{"compound": "KGaH2", "space_group": "Cmcm, orthorhombic", "system": "(001) surface plane, 4.5 Å film", "method": "r²SCAN+D3(BJ)-ATM+SOC", "ionization energy [eV]": 3.32}
{"compound": "Sr3Pt8Zn", "space_group": "Cm, monoclinic", "system": "V_Pt[0] (site 1 of 4), 36-atom cell", "method": "r²SCAN", "density of states within about 0.4 eV of the Fermi level [states/eV per atom]": 0.453}
{"compound": "ScTiNi4Ga2", "space_group": "Amm2, orthorhombic", "method": "HSE", "calculated band gap [eV]": 0.00}
{"compound": "rocksalt NpTe", "system": "(110) surface plane, 10.8 Å film", "method": "r²SCAN", "work function [eV]": 3.03}